Calculated properties

At the HISS level, CoNiGeSi (Pmc21) shows a calculated bandgap energy of 0.00 eV.